DFT results

Task: estimate the RPA+rSE@PBEsol//r2SCAN+rVV10 result for pyridine adsorbed on amorphous SiO2 with 4.1 OH per nm² (undissociated, 0.69 molecules/nm²) (remark: the same calculation in CCSD(T)-corrected RPA+rSE missed its lab check; one small patch, and a learned potential made the glass; the surface is metastable, as it has a lower form).
Answer: adsorption energy E_ads (negative = exothermic) -1.13 eV

Q: What does LAK + Boltzmann transport with a constant mean free path give for Ni3Bi2Se2 (space group C2/m) (r2SCAN structure, axes c < b < a) (remark: the same calculation in r2SCAN missed its lab check)?
A: The apparent carrier conc. n_Hall at 295 K (from magnitude of avg. RH) is 3.00 ×10²² cm⁻³ and the Hall mobility per nanometre of carrier mean free path (T = 295 K) is 0.914 cm2/V·s.

Q: What does r2SCAN+rVV10//rev-vdW-DF2 give for the surface reaction AlCl2I* → AlClI* + Cl* on the Al-terminated γ-TiAl(110) surface (remark: this method puts whole depositions too far uphill; the slab's lower magnetic state isn't used)?
A: The reaction energy E_rxn, non-interacting separate adsorbates is 0.16 eV.

Task: estimate the r2SCAN with semicore states result for an O atom (bonded to 3 In and 1 Zn at 1.96 to 2.25 Å) in amorphous In-Ga-Zn oxide (In:Ga:Zn = 4:1:1) (defect-free, quenched sample 4) (remark: such values missed their lab check; a learned potential made the glass).
Answer: oxygen-17 quadrupolar coupling C_Q 4.49 MHz

Task: estimate the r²SCAN result for an Ti atom dissolved interstitially in amorphous NbN (initially placed in the largest voids and relaxed, averaged over sites) (remark: this method missed its lab check; a learned potential made the glass; some hops end in hardly any well; the glass settled further at some sites; single hops understate the barrier to diffusion).
Answer: min Em (single hop) 1.46 eV and solution energy at the transition state of the lowest-barrier hop (bulk Ti reference) 0.03 eV

Task: estimate the PBE0-D3(BJ)//ωB97X-D3(BJ) result for the gas-phase dissociative ionization e⁻ + AuMe(NH3) → AuMe + NH3⁺ + 2 e⁻ (remark: not checked against measurements).
Answer: 0 K thermochemical threshold energy 11.28 eV

Task: estimate the transition-state theory on optB88-vdW//r2SCAN+rVV10 result for the reaction O-H* + Mo(NMe2)4 → O-Mo(NMe2)3* + HNMe2 (Mo(NMe2)4 = tetrakis(dimethylamido)molybdenum) on wurtzite-structure (B4) CoO(0001) with 5.7 bridging OH per nm², standing in for the native oxide of cobalt (surface cell area 1.40 nm², p = 10 Pa) (remark: r2SCAN+rVV10 missed its lab check on sticking probabilities; a spin crossing wasn't calculated; an electron probably moves on adsorption; includes a rearrangement of the surface; its electronic state is in doubt; this method nearly closes the oxide's gap).
Answer: Arrhenius activation energy for reaction from the adsorbed state (250 °C) 0.87 eV and base-10 logarithm of the unimolecular rate constant from the adsorbed state in s⁻¹ at 250 °C 4.2

Q: What does BEEF-vdW on rev-vdW-DF2 geometries give for an ordered monolayer of the silanetriol C11H26O4Si (O-H* + R-Si(OH)3 → O-Si(OH)2R* + H2O, R = 11-hydroxyundecyl) on hydroxylated (0001) surface of α-Al2O3 with a bridging OH coverage of 15.3 per nm² (molecular coverage 5.11 nm⁻², 1 per periodic cell) (remark: this kind of calculation missed its lab check; such changes were mostly too negative; the silanes aren't cross-linked)?
A: The ΔΦ (vacuum level shift, no band bending) is 1.76 eV.